Calculated properties

When a Hf_Ti center (site 1 of 2) in monoclinic NbO8Ti3 (space group C2/m, no. 12) (on 1 of 12 sublattice sites) is calculated with HSE06 (remark: doubtful: the cells may differ in a second way, such as a distortion that only some of them made, so their differences needn't come from the stated change), the density of electronic states g(E) within roughly 0.4 eV on either side of the Fermi level is 0.274 states/eV per atom. We ran Stillinger-Weber (force field) on monoclinic Hg2S2Se3TeZn4 (space group Cm, no. 8) and found that its atomic volume is 24.4 Å³/atom.